Calculated properties

ZrNb2N3 [R32] was studied in HISS, where its density of states within about 0.4 eV of the Fermi energy equals 0.252 states/eV per atom.
The (010) facet of KAsF6 (potassium hexafluoroarsenate(V)) [C2/m] (3.8 Å film) was studied in HSE06 hybrid DFT, where its mean distance to the closest neighbouring atom equals 1.842 Å, its height difference between the highest and lowest nuclei in the film equals 2.424 Å and its min. internuclear distance equals 1.733 Å.
Ga_{Nb} (12-fold site) in Nb5Te4 [I4/m] (1 in 25) was studied in DFT-LDA, where its density of states within about 0.4 eV of the Fermi energy equals 0.495 states/eV per atom.
the (100) CaPdAlSi2 surface [I-4m2] (6.1 Å film) was studied in N12 (remark: doubtful), where its density of states within about 0.2 eV of the Fermi energy equals 0.504 states/eV per atom.
Within vdW-DF-C09, Zn2TaN3 [C2/m] (remark: doubtful: it includes the strain energy of another functional's geometry) is found to have a ΔEf of -0.81 eV atom⁻¹.
Within r2SCAN+SOC, In2AlBSb4 [P1] is found to have a density of states within about 0.4 eV of the Fermi energy of 0.073 states/eV per atom.
Within HSE06 hybrid DFT, the (11-20) V2IrC surface [R3m] (4.2 Å film) is found to have a calculated band gap of 0.00 eV.
Within DFT (PBEsol), Cu substituting for Cr in Ta2CrC3 [P-3m1] (1 in 8) is found to have a density of states within about 0.4 eV of the Fermi energy of 0.457 states/eV per atom, a spin polarization near the Fermi level of 22.21 %, a total spin magnetic moment of the cell of 10.33 Bohr magnetons and a maximum local spin moment of 1.532 Bohr magnetons.
Within r2SCAN meta-GGA, Ba5Ca [P4/mmm] is found to have a density of states within about 0.4 eV of the Fermi energy of 1.428 states/eV per atom.
the (001) Pt2Cu3 surface [P42/m] (7.6 Å film) was studied in r2SCAN meta-GGA, where its γ_surf equals 1.92 J/m².
Within r2SCAN meta-GGA, the (100) SrPd2Ge2 surface [I4/mmm] (4.4 Å film) is found to have a mean distance to the closest neighbouring atom of 2.581 Å, a height difference between the highest and lowest nuclei in the film of 2.481 Å and a min. internuclear distance of 2.474 Å.
AlB2-type YB2 [P6/mmm] was studied in vdW-DF-cx, where its density of states within about 0.4 eV of the Fermi energy equals 0.351 states/eV per atom.
Ta3WSe8 [Cm] was studied in r2SCAN meta-GGA, where its density of states within about 0.4 eV of the Fermi energy equals 0.418 states/eV per atom.
Within DFT-LDA, As_{Sc} (site 1 of 2) in Y3ScO6 [R-3] (1 in 4) (remark: doubtful: it includes the strain energy of another functional's geometry) is found to have a ΔE_sub of 7.50 eV.
Within r2SCAN meta-GGA, Sb substituting for Te (site 4 of 4) in Cd3Zn5S4Te4 [P3m1] (1 in 12) is found to have a ΔE_sub of 1.38 eV.
Ag_{Cu} in V5Cu [C2/m] (1 in 4) was studied in HSE06 hybrid DFT, where its density of states within about 0.4 eV of the Fermi energy equals 0.685 states/eV per atom.
Hf2ZrIrN [Cmcm] was studied in r2SCAN+rVV10+SOC, where its calculated band gap equals 0.00 eV.
TaVGe [P-62m] was studied in r2SCAN meta-GGA, where its cell length a equals 6.790 Å and its lattice constant c equals 3.462 Å.
Zr substituting for Y (site 2 of 2) in Y3Zn2Ga4 [C2/m] (1 in 9) was studied in HSE06 hybrid DFT, where its ΔE_sub equals 0.53 eV.
Within r2SCAN+rVV10, Al_{Nb}× in Ta2NbAl9 [I4/mmm] (48-atom cell) is found to have a density of states within about 0.4 eV of the Fermi energy of 0.241 states/eV per atom.
Within HSE03, a thin film exposing the (101) face of Ta3WRu2 (about 9 Å thick ({310} on the underlying cubic axes), with Cu for the outermost Ru) is found to have a calculated band gap of 0.00 eV.
Ti12InSn3 [Pmmm] was studied in SCAN+rVV10, where its density of states within about 0.4 eV of the Fermi energy equals 1.411 states/eV per atom.
Within r2SCAN meta-GGA, the (110) V4Fe5Al surface [P4/mmm] (6.0 Å film) (remark: doubtful) is found to have a net spin moment of 0.34 μB/atom.
Within TM, Ta_{Y} in 3R-YCuO2 (1 in 7) (remark: doubtful: it includes the strain energy of another functional's geometry) is found to have a ΔE_sub of 4.93 eV.
Within SevenNet-0 (machine-learned potential), a neutral K interstitial in KCr5S8 [C2/m] (28-atom cell, from the pure elements) (remark: not the ground state) is found to have an E_f of -0.17 eV.
Re substituting for Mo in NbMoGe4 [C2/m] (1 in 6) was studied in optB88-vdW, where its density of states within about 0.4 eV of the Fermi energy equals 0.333 states/eV per atom.
A thin film exposing the (010) face of RbAg2Cl3 (about 8 Å thick (on the ordered crystal's own axes), with Cu for the outermost Ag) was studied in r2SCAN meta-GGA, where its conduction band minimum below the vacuum level equals 3.13 eV.
Within DFT (PBEsol), Ni_{Pt} (8-fold site) in Pt2AuZn7 [P3m1] (1 in 6) is found to have a density of states within about 0.4 eV of the Fermi energy of 0.319 states/eV per atom.
Within vdW-DF, In2Al3P3S3 [Pmm2] is found to have a calculated band gap of 1.16 eV.
Within r2SCAN+SOC, Vac_{Sn}× (site 3 of 3) in Sn3Ge7Si6 [Cm] (32-atom cell, from the pure elements) (remark: doubtful: it includes the strain energy of another functional's geometry) is found to have an E_f of 1.67 eV.
MgAg2SnSe4 [I-42m] was studied in rev-vdW-DF2, where its calculated largest gap near EF equals 0.475 eV and its calculated HOMO-LUMO gap equals 0.000 eV.
the (001) MnCoGe surface [Pnma] (14.0 Å film) was studied in PET-OMat-S (machine-learned potential), where its γ_surf equals 2.10 J/m².